DFT results

Within a collision-limit estimate on PBE0-D3(BJ), the gas-phase reaction Rh(acac)(cod) → Rh(cod) + acac (acac: acetylacetonato, cod: 1,5-cyclooctadiene) (remark: not checked against measurements) is found to have a common logarithm of an upper bound on the high-pressure-limit rate constant in s⁻¹ at 200 °C of -23.7, a common logarithm of an upper bound on the high-pressure-limit rate constant in s⁻¹ at 300 °C of -15.7 and a common logarithm of an upper bound on the high-pressure-limit rate constant in s⁻¹ at 400 °C of -10.1.

Within a collision-limit estimate on CCSD(T)//PBE0-D3(BJ), the gas-phase reaction GaMe3(SMe2) → GaMe3 + Me2S (remark: not checked against measurements) is found to have a common logarithm of an upper bound on the high-pressure-limit rate constant in s⁻¹ at 200 °C of 11.5 and a common logarithm of an upper bound on the high-pressure-limit rate constant in s⁻¹ at 300 °C of 12.5.

the gas-phase reaction Co(CO)2(NO)(PH3) → Co(CO)2(NO) + PH3 was studied in a collision-limit estimate on r2SCAN-D4//PBE0-D3(BJ) (remark: not checked against measurements; the functionals disagree widely; the program warned about an electronic state), where its common logarithm of an upper bound on the high-pressure-limit rate constant in s⁻¹ at 200 °C equals 0.9, its common logarithm of an upper bound on the high-pressure-limit rate constant in s⁻¹ at 300 °C equals 3.9 and its common logarithm of an upper bound on the high-pressure-limit rate constant in s⁻¹ at 400 °C equals 6.0.

the gas-phase reaction BH2(NiPr2) → BH2 + NiPr2 was studied in a collision-limit estimate on CCSD(T)//PBE0-D3(BJ) (remark: not checked against measurements), where its common logarithm of an upper bound on the high-pressure-limit rate constant in s⁻¹ at 200 °C equals -40.4, its common logarithm of an upper bound on the high-pressure-limit rate constant in s⁻¹ at 300 °C equals -29.9 and its common logarithm of an upper bound on the high-pressure-limit rate constant in s⁻¹ at 400 °C equals -22.6.

the gas-phase reaction TeH(NMe2) → TeH + NMe2 was studied in a collision-limit estimate on ωB97M-V//PBE0-D3(BJ) (remark: not checked against measurements; spin-orbit coupling is treated only roughly), where its common logarithm of an upper bound on the high-pressure-limit rate constant in s⁻¹ at 200 °C equals 0.4, its common logarithm of an upper bound on the high-pressure-limit rate constant in s⁻¹ at 300 °C equals 3.4 and its common logarithm of an upper bound on the high-pressure-limit rate constant in s⁻¹ at 400 °C equals 5.5.

the gas-phase reaction HfCl3(OiPr) → HfCl2(OiPr) + Cl was studied in a collision-limit estimate on CCSD(T)//PBE0-D3(BJ) (remark: not checked against measurements), where its common logarithm of an upper bound on the high-pressure-limit rate constant in s⁻¹ at 200 °C equals -39.3, its common logarithm of an upper bound on the high-pressure-limit rate constant in s⁻¹ at 300 °C equals -29.6 and its common logarithm of an upper bound on the high-pressure-limit rate constant in s⁻¹ at 400 °C equals -22.7.

the gas-phase reaction IrCp(CO)(OH2) → IrCp(CO) + H2O was studied in a collision-limit estimate on CCSD(T)//PBE0-D3(BJ) (remark: not checked against measurements; a ground state's spin is unsure), where its common logarithm of an upper bound on the high-pressure-limit rate constant in s⁻¹ at 200 °C equals 8.5, its common logarithm of an upper bound on the high-pressure-limit rate constant in s⁻¹ at 300 °C equals 10.1 and its common logarithm of an upper bound on the high-pressure-limit rate constant in s⁻¹ at 400 °C equals 11.2.

Within a collision-limit estimate on r2SCAN-D4//PBE0-D3(BJ), the gas-phase reaction CrO3 → CrO2 + O (remark: not checked against measurements) is found to have a common logarithm of an upper bound on the high-pressure-limit rate constant in s⁻¹ at 200 °C of -35.7, a common logarithm of an upper bound on the high-pressure-limit rate constant in s⁻¹ at 300 °C of -26.3 and a common logarithm of an upper bound on the high-pressure-limit rate constant in s⁻¹ at 400 °C of -19.7.

Within a collision-limit estimate on ωB97M(2)//PBE0-D3(BJ), the gas-phase reaction Ti(OH)4 → Ti(OH)3 + OH (remark: not checked against measurements) is found to have a common logarithm of an upper bound on the high-pressure-limit rate constant in s⁻¹ at 200 °C of -30.1, a common logarithm of an upper bound on the high-pressure-limit rate constant in s⁻¹ at 300 °C of -21.8 and a common logarithm of an upper bound on the high-pressure-limit rate constant in s⁻¹ at 400 °C of -15.9.

Within a collision-limit estimate on PBE0-D3(BJ), the gas-phase reaction SnH(NMe2)3 → Sn(NMe2)3 + H (remark: not checked against measurements) is found to have a common logarithm of an upper bound on the high-pressure-limit rate constant in s⁻¹ at 200 °C of -12.6, a common logarithm of an upper bound on the high-pressure-limit rate constant in s⁻¹ at 300 °C of -7.5 and a common logarithm of an upper bound on the high-pressure-limit rate constant in s⁻¹ at 400 °C of -3.9.

Within a collision-limit estimate on PBE0-D3(BJ), the gas-phase reaction Co(CF3)(CO)4 → Co(CO)4 + CF3 (remark: not checked against measurements) is found to have a common logarithm of an upper bound on the high-pressure-limit rate constant in s⁻¹ at 200 °C of -0.2, a common logarithm of an upper bound on the high-pressure-limit rate constant in s⁻¹ at 300 °C of 3.3 and a common logarithm of an upper bound on the high-pressure-limit rate constant in s⁻¹ at 400 °C of 5.8.

the gas-phase reaction GaCl2(NSi2H6) → GaCl2 + NSi2H6 (NSi2H6: disilylamido) was studied in a collision-limit estimate on PBE0-D3(BJ) (remark: not checked against measurements), where its common logarithm of an upper bound on the high-pressure-limit rate constant in s⁻¹ at 200 °C equals -20.7, its common logarithm of an upper bound on the high-pressure-limit rate constant in s⁻¹ at 300 °C equals -13.7 and its common logarithm of an upper bound on the high-pressure-limit rate constant in s⁻¹ at 400 °C equals -8.7.

Within a collision-limit estimate on ωB97M(2)//PBE0-D3(BJ), the gas-phase reaction TeEtCl → TeCl + Et (remark: not checked against measurements; spin-orbit coupling is treated only roughly) is found to have a common logarithm of an upper bound on the high-pressure-limit rate constant in s⁻¹ at 200 °C of -6.1, a common logarithm of an upper bound on the high-pressure-limit rate constant in s⁻¹ at 300 °C of -1.8 and a common logarithm of an upper bound on the high-pressure-limit rate constant in s⁻¹ at 400 °C of 1.2.

Within a collision-limit estimate on r2SCAN-D4//PBE0-D3(BJ), the gas-phase reaction Sc(allyl)3 → Sc(allyl)2 + allyl (remark: not checked against measurements) is found to have a common logarithm of an upper bound on the high-pressure-limit rate constant in s⁻¹ at 200 °C of -10.9, a common logarithm of an upper bound on the high-pressure-limit rate constant in s⁻¹ at 300 °C of -5.7 and a common logarithm of an upper bound on the high-pressure-limit rate constant in s⁻¹ at 400 °C of -2.0.

Within a collision-limit estimate on CCSD(T)//PBE0-D3(BJ), the gas-phase reaction SnEtCl3 → SnEtCl2 + Cl (remark: not checked against measurements) is found to have a common logarithm of an upper bound on the high-pressure-limit rate constant in s⁻¹ at 200 °C of -23.0, a common logarithm of an upper bound on the high-pressure-limit rate constant in s⁻¹ at 300 °C of -16.0 and a common logarithm of an upper bound on the high-pressure-limit rate constant in s⁻¹ at 400 °C of -11.1.

Within a collision-limit estimate on CCSD(T)//PBE0-D3(BJ), the gas-phase reaction Rh(Me-amd)(CO)2 → Rh(Me-amd)(CO) + CO (Me-amd: N,N'-dimethylacetamidinato) (remark: not checked against measurements) is found to have a common logarithm of an upper bound on the high-pressure-limit rate constant in s⁻¹ at 200 °C of -5.5, a common logarithm of an upper bound on the high-pressure-limit rate constant in s⁻¹ at 300 °C of -1.4 and a common logarithm of an upper bound on the high-pressure-limit rate constant in s⁻¹ at 400 °C of 1.5.

the gas-phase reaction Y(SiMe3)3 → Y(SiMe3)2 + SiMe3 was studied in a collision-limit estimate on CCSD(T)//PBE0-D3(BJ) (remark: not checked against measurements), where its common logarithm of an upper bound on the high-pressure-limit rate constant in s⁻¹ at 200 °C equals -6.1, its common logarithm of an upper bound on the high-pressure-limit rate constant in s⁻¹ at 300 °C equals -1.6 and its common logarithm of an upper bound on the high-pressure-limit rate constant in s⁻¹ at 400 °C equals 1.6.

Within a collision-limit estimate on PBE0-D3(BJ), the gas-phase reaction BiMe2(NEt2) → BiMe2 + NEt2 (remark: not checked against measurements) is found to have a common logarithm of an upper bound on the high-pressure-limit rate constant in s⁻¹ at 200 °C of 1.6, a common logarithm of an upper bound on the high-pressure-limit rate constant in s⁻¹ at 300 °C of 4.7 and a common logarithm of an upper bound on the high-pressure-limit rate constant in s⁻¹ at 400 °C of 6.8.

Within a collision-limit estimate on r2SCAN-D4//PBE0-D3(BJ), the gas-phase reaction [Zr(SMe)4]2 → 2 Zr(SMe)4 (remark: not checked against measurements) is found to have a common logarithm of an upper bound on the high-pressure-limit rate constant in s⁻¹ at 200 °C of 4.4, a common logarithm of an upper bound on the high-pressure-limit rate constant in s⁻¹ at 300 °C of 7.4 and a common logarithm of an upper bound on the high-pressure-limit rate constant in s⁻¹ at 400 °C of 9.3.

Within a collision-limit estimate on ωB97M(2)//PBE0-D3(BJ), the gas-phase reaction PMe2(NMe2) → PMe2 + NMe2 (remark: not checked against measurements) is found to have a common logarithm of an upper bound on the high-pressure-limit rate constant in s⁻¹ at 200 °C of -13.5, a common logarithm of an upper bound on the high-pressure-limit rate constant in s⁻¹ at 300 °C of -7.8 and a common logarithm of an upper bound on the high-pressure-limit rate constant in s⁻¹ at 400 °C of -3.8.

Within a collision-limit estimate on ωB97M-V//PBE0-D3(BJ), the gas-phase reaction AlH3(C2H4) → AlH3 + C2H4 (remark: not checked against measurements) is found to have a common logarithm of an upper bound on the high-pressure-limit rate constant in s⁻¹ at 200 °C of 11.3, a common logarithm of an upper bound on the high-pressure-limit rate constant in s⁻¹ at 300 °C of 12.1 and a common logarithm of an upper bound on the high-pressure-limit rate constant in s⁻¹ at 400 °C of 12.6.

the gas-phase reaction MoI4 → MoI3 + I was studied in a collision-limit estimate on PBE0-D3(BJ) (remark: not checked against measurements), where its common logarithm of an upper bound on the high-pressure-limit rate constant in s⁻¹ at 200 °C equals -7.1, its common logarithm of an upper bound on the high-pressure-limit rate constant in s⁻¹ at 300 °C equals -2.8 and its common logarithm of an upper bound on the high-pressure-limit rate constant in s⁻¹ at 400 °C equals 0.2.

Within a collision-limit estimate on ωB97M-V//PBE0-D3(BJ), the gas-phase reaction RhH(PF3)4 → RhH(PF3)3 + PF3 (remark: not checked against measurements) is found to have a common logarithm of an upper bound on the high-pressure-limit rate constant in s⁻¹ at 200 °C of 6.9, a common logarithm of an upper bound on the high-pressure-limit rate constant in s⁻¹ at 300 °C of 9.3 and a common logarithm of an upper bound on the high-pressure-limit rate constant in s⁻¹ at 400 °C of 11.0.

the gas-phase reaction [Nb(OMe)5]2 → 2 Nb(OMe)5 was studied in a collision-limit estimate on r2SCAN-D4//PBE0-D3(BJ) (remark: not checked against measurements), where its common logarithm of an upper bound on the high-pressure-limit rate constant in s⁻¹ at 200 °C equals 7.1, its common logarithm of an upper bound on the high-pressure-limit rate constant in s⁻¹ at 300 °C equals 9.6 and its common logarithm of an upper bound on the high-pressure-limit rate constant in s⁻¹ at 400 °C equals 11.3.